First-principles data

Within LAK on r2SCAN geometries, an O atom (bonded to 3 In and 1 Ga; 3.41 Å from the defect) at interstitial H (charge +1; as a hydroxyl; nearest metals Ga at 2.3 Å, In at 2.4 Å, Ga at 2.6 Å, In at 3.0 Å and In at 3.4 Å) in In-Ga-O in the amorphous phase (In:Ga at. ratio 2:1) (remark: such values missed their lab check; a learned potential made the glass) is found to have a NQCC C_Q for ¹⁷O of -3.67 MHz.
An O atom (bonded to 1 In and 3 Zn; 3.84 Å from the defect) at interstitial H (charge -1; as a hydroxyl; nearest metals Ga at 2.3 Å, Zn at 2.5 Å, Zn at 3.0 Å, In at 3.2 Å and Zn at 3.4 Å) in amorphous multicomponent oxide with In, Ga and Zn cations in a mole ratio of 1:3:2 was studied in r2SCAN (remark: such values missed their lab check; a learned potential made the glass; metals trap two of the electrons, and in HSE06 such forms are almost never as stable as charge +1), where its NQCC C_Q for ¹⁷O equals -2.04 MHz and its quadrupolar asymmetry parameter ηQ equals 0.31.
An O atom (bonded to 4 In; 3.62 Å from the defect) at interstitial H (charge -1; as H on metal; nearest metals Zn at 1.8 Å, In at 2.0 Å, In at 3.3 Å, In at 3.3 Å and In at 3.4 Å) in amorphous In-Zn oxide (In:Zn = 5:1) was studied in r2SCAN (remark: such values missed their lab check; a learned potential made the glass; usually not the lowest form at this charge), where its NQCC C_Q for ¹⁷O equals 2.98 MHz and its quadrupolar asymmetry parameter ηQ equals 0.79.
Within HSE06 on r2SCAN geometries, an O atom (neighbours Ga at 1.85 Å (which has 4 O), Zn at 1.94 Å (4 O), In at 2.24 Å (5 O); 2.51 Å from the defect) at an O vacancy with one H 2.8 Å away (charge -1; as H on metal; the missing O was bonded to 4 In; the metals nearest to the vacant site are In at 1.7 Å, In at 2.0 Å, In at 2.2 Å, In at 2.4 Å and Ga at 3.4 Å) in amorphous multicomponent oxide with In, Ga and Zn cations in a mole ratio of 3:2:1 (remark: such values missed their lab check; a learned potential made the glass; it may ionize in a larger cell; metals trap two of the electrons, and in HSE06 such forms are almost never as stable as charge +1) is found to have a NQCC C_Q for ¹⁷O of 5.96 MHz and a quadrupolar asymmetry parameter ηQ of 0.56.
Within HSE06 on r2SCAN geometries, an O atom (bonded to 2 In and 2 Zn; 2.83 Å from the defect) at an O vacancy with one H 3.8 Å away (charge -1; as H on metal; the missing O was bonded to 3 In and 1 Zn; the metals nearest to the vacant site are Zn at 1.8 Å, In at 1.8 Å, In at 2.2 Å, Zn at 2.9 Å and In at 3.2 Å) in In-Zn-O in the amorphous phase (In:Zn at. ratio 2:1) (remark: such values missed their lab check; a learned potential made the glass; it may ionize in a larger cell; metals trap two of the electrons, and in HSE06 such forms are almost never as stable as charge +1) is found to have a NQCC C_Q for ¹⁷O of -3.43 MHz.
Within HSE06 on r2SCAN geometries, an O atom (bonded to 1 Ga and 2 Zn; 3.50 Å from the defect) at interstitial H (charge -1; as H on metal; nearest metals Ga at 1.6 Å, Ga at 2.4 Å, Zn at 3.0 Å, Zn at 3.2 Å and Zn at 3.3 Å) in amorphous Ga-Zn oxide (Ga:Zn = 1:2) (remark: such values missed their lab check; a learned potential made the glass; usually not the lowest form at this charge; includes a lasting rearrangement of the glass; the sign means little, as η is near 1) is found to have a NQCC C_Q for ¹⁷O of -4.35 MHz.
An O atom (bonded to 2 In and 2 Zn at 1.89 to 2.15 Å) in In-Zn-O in the amorphous phase (In:Zn at. ratio 1:2) (defect-free, quenched sample 7) was studied in r2SCAN with semicore states (remark: such values missed their lab check; a learned potential made the glass), where its NQCC C_Q for ¹⁷O equals -1.72 MHz.
An O atom (bonded to 2 In and 1 Zn; to 3 In and 1 Zn without the defect; 1.64 Å from the defect) at interstitial H (charge -1; as a hydroxyl; nearest metals In at 2.6 Å, Zn at 2.6 Å, In at 2.6 Å, In at 2.9 Å and Zn at 2.9 Å) in In-Zn-O in the amorphous phase (In:Zn at. ratio 1:1) was studied in r2SCAN (remark: such values missed their lab check; a learned potential made the glass; metals trap two of the electrons, and in HSE06 such forms are almost never as stable as charge +1; includes a lasting rearrangement of the glass), where its NQCC C_Q for ¹⁷O equals 2.25 MHz and its quadrupolar asymmetry parameter ηQ equals 0.13.
An O atom (bonded to 3 In at 2.07 to 2.16 Å) in amorphous In-Ga-Zn oxide (In:Ga:Zn = 3:1:1) (defect-free, quenched sample 8) was studied in r2SCAN with semicore states (remark: such values missed their lab check; a learned potential made the glass), where its NQCC C_Q for ¹⁷O equals 3.71 MHz.
Within LAK on r2SCAN geometries, an O atom (bonded to 2 Ga and 1 Zn at 1.82 to 1.93 Å) (the lower in coupling of 2 such) in amorphous multicomponent oxide with In, Ga and Zn cations in a mole ratio of 1:2:1 (defect-free, quenched sample 7) (remark: such values missed their lab check; a learned potential made the glass) is found to have a NQCC C_Q for ¹⁷O of 4.42 MHz.
An O atom (bonded to 3 In; 3.10 Å from the defect) at an O vacancy holding one H (charge -1; as H on metal; the missing O was bonded to 4 In; nearest metals In at 1.9 Å, In at 1.9 Å, In at 2.2 Å, In at 2.7 Å and In at 3.9 Å) in amorphous In-Ga-Zn oxide (In:Ga:Zn = 4:1:1) was studied in r2SCAN (remark: such values missed their lab check; a learned potential made the glass; it may ionize in a larger cell; metals trap two of the electrons, and in HSE06 such forms are almost never as stable as charge +1), where its NQCC C_Q for ¹⁷O equals 5.12 MHz and its quadrupolar asymmetry parameter ηQ equals 0.33.
Within r2SCAN, an O atom (bonded to 2 Ga and 2 Zn; 3.59 Å from the defect) at an O vacancy holding one H (charge -1; as H on metal; the missing O was bonded to 2 Ga and 1 Zn; nearest metals Zn at 1.7 Å, Ga at 1.9 Å, Zn at 2.5 Å, Zn at 3.0 Å and Ga at 3.1 Å) in Ga-Zn-O in the amorphous phase (Ga:Zn at. ratio 1:1) (remark: such values missed their lab check; a learned potential made the glass; metals trap two of the electrons; includes a lasting rearrangement of the glass) is found to have a NQCC C_Q for ¹⁷O of 2.70 MHz and a quadrupolar asymmetry parameter ηQ of 0.40.
An O atom (bonded to 1 In and 2 Ga; 2.41 Å from the defect) at an O vacancy holding one H (charge -1; as H on metal; the missing O was bonded to 2 Ga and 1 Zn; nearest metals Ga at 1.5 Å, Ga at 1.5 Å, Zn at 2.0 Å, Zn at 3.8 Å and In at 3.8 Å) in non-crystalline InGaZnO4 was studied in LAK on r2SCAN geometries (remark: such values missed their lab check; a learned potential made the glass; metals trap two of the electrons, and in HSE06 such forms are almost never as stable as charge +1), where its NQCC C_Q for ¹⁷O equals 6.67 MHz.
Within r2SCAN, an O atom (bonded to 1 In and 2 Ga; 2.79 Å from the defect) at an O vacancy (charge +2; the missing O was bonded to 3 Ga; nearest metals Ga at 2.0 Å, Ga at 2.1 Å, Ga at 2.2 Å, In at 3.2 Å and Ga at 3.7 Å) in In-Ga-O in the amorphous phase (In:Ga at. ratio 1:2) (remark: such values missed their lab check; a learned potential made the glass; includes a lasting rearrangement of the glass) is found to have a NQCC C_Q for ¹⁷O of 4.45 MHz and a quadrupolar asymmetry parameter ηQ of 0.51.
An O atom (bonded to 1 In, 1 Ga and 1 Zn; 2.68 Å from the defect) at an O vacancy holding two H (charge +2; as one H on metal and a hydroxyl; the missing O was bonded to 1 In, 1 Ga and 1 Zn; nearest metals Ga at 1.7 Å, In at 2.3 Å, Zn at 2.4 Å, In at 3.3 Å and Zn at 3.4 Å) in amorphous In-Ga-Zn oxide (In:Ga:Zn = 2:1:2) was studied in LAK on r2SCAN geometries (remark: such values missed their lab check; a learned potential made the glass), where its NQCC C_Q for ¹⁷O equals 5.32 MHz.
An O atom (bonded to 2 Ga and 1 Zn; 3.30 Å from the defect) at interstitial H (charge -1; as a hydroxyl; nearest metals Ga at 2.3 Å, Zn at 2.5 Å, Ga at 2.5 Å, Ga at 2.8 Å and Zn at 3.0 Å) in amorphous multicomponent oxide with In, Ga and Zn cations in a mole ratio of 1:1:2 was studied in HSE06 on r2SCAN geometries (remark: such values missed their lab check; a learned potential made the glass; metals trap two of the electrons, and in HSE06 such forms are almost never as stable as charge +1; includes a lasting rearrangement of the glass), where its NQCC C_Q for ¹⁷O equals 5.23 MHz.
An O atom (bonded to 1 In and 3 Zn at 1.94 to 2.16 Å) in In-Zn-O in the amorphous phase (In:Zn at. ratio 1:5) (defect-free, quenched sample 4) was studied in LAK on r2SCAN geometries (remark: such values missed their lab check; a learned potential made the glass), where its NQCC C_Q for ¹⁷O equals -2.46 MHz.
An O atom (bonded to 2 In and 2 Zn; 3.28 Å from the defect) at an O vacancy holding one H (charge -1; as H on metal; the missing O was bonded to 1 In and 2 Zn; nearest metals Zn at 1.8 Å, In at 1.9 Å, Zn at 1.9 Å, In at 3.1 Å and Ga at 3.5 Å) in amorphous In-Ga-Zn oxide (In:Ga:Zn = 3:1:2) was studied in r2SCAN (remark: such values missed their lab check; a learned potential made the glass; it may ionize in a larger cell; metals trap two of the electrons, and in HSE06 such forms are almost never as stable as charge +1), where its NQCC C_Q for ¹⁷O equals -2.36 MHz and its quadrupolar asymmetry parameter ηQ equals 0.82.
Within r2SCAN, an O atom (bonded to 2 Ga and 2 Zn; 2.77 Å from the defect) at interstitial H (charge +1; as a hydroxyl; nearest metals Zn at 2.3 Å, Ga at 2.4 Å, Ga at 2.9 Å, Zn at 3.0 Å and Ga at 3.1 Å) in Ga-Zn-O in the amorphous phase (Ga:Zn at. ratio 2:1) (remark: such values missed their lab check; a learned potential made the glass; includes a lasting rearrangement of the glass) is found to have a NQCC C_Q for ¹⁷O of 2.36 MHz and a quadrupolar asymmetry parameter ηQ of 0.39.
Within r2SCAN, an O atom (bonded to 2 Ga and 1 Zn; 3.13 Å from the defect) at an O vacancy (charge 0; the missing O was bonded to 3 Ga; nearest metals Ga at 1.5 Å, Ga at 1.5 Å, Ga at 2.4 Å, Ga at 2.9 Å and Ga at 3.3 Å) in Ga-Zn-O in the amorphous phase (Ga:Zn at. ratio 5:1) (remark: such values missed their lab check; a learned potential made the glass) is found to have a NQCC C_Q for ¹⁷O of 6.39 MHz and a quadrupolar asymmetry parameter ηQ of 0.70.
Within r2SCAN, an O atom (bonded to 3 Ga; 2.71 Å from the defect) at interstitial H (charge -1; as H on metal; nearest metals Ga at 1.6 Å, In at 2.1 Å, Ga at 3.0 Å, Ga at 3.0 Å and Ga at 3.3 Å) in In-Ga-O in the amorphous phase (In:Ga at. ratio 1:5) (remark: such values missed their lab check; a learned potential made the glass; usually not the lowest form at this charge) is found to have a NQCC C_Q for ¹⁷O of 5.77 MHz and a quadrupolar asymmetry parameter ηQ of 0.17.
Within LAK on r2SCAN geometries, an O atom (bonded to 3 Ga and 1 Zn; 3.20 Å from the defect) at interstitial H (charge -1; as H on metal; nearest metals Ga at 1.6 Å, Ga at 1.6 Å, Ga at 2.5 Å, Ga at 3.1 Å and Ga at 3.3 Å) in amorphous multicomponent oxide with In, Ga and Zn cations in a mole ratio of 1:4:1 (remark: such values missed their lab check; a learned potential made the glass; usually not the lowest form at this charge; includes a lasting rearrangement of the glass) is found to have a NQCC C_Q for ¹⁷O of 1.12 MHz.
Within HSE06 on r2SCAN geometries, an O atom (bonded to 1 In and 3 Zn; to 1 In and 2 Zn without the defect; 3.31 Å from the defect) at interstitial H (charge -1; as a hydroxyl; nearest metals Zn at 2.5 Å, Zn at 2.6 Å, Zn at 2.7 Å, Zn at 2.7 Å and Zn at 2.8 Å) in In-Zn-O in the amorphous phase (In:Zn at. ratio 1:3) (remark: such values missed their lab check; a learned potential made the glass; it may ionize in a larger cell; metals trap two of the electrons, and in HSE06 such forms are almost never as stable as charge +1; includes a lasting rearrangement of the glass) is found to have a NQCC C_Q for ¹⁷O of -2.98 MHz.
An O atom (bonded to 3 In and 1 Ga; 3.12 Å from the defect) at interstitial H (charge +1; as a hydroxyl; nearest metals Ga at 2.4 Å, Ga at 2.5 Å, In at 2.6 Å, In at 2.6 Å and In at 2.7 Å) in In-Ga-O in the amorphous phase (In:Ga at. ratio 1:1) was studied in r2SCAN (remark: such values missed their lab check; a learned potential made the glass), where its NQCC C_Q for ¹⁷O equals -3.18 MHz and its quadrupolar asymmetry parameter ηQ equals 0.64.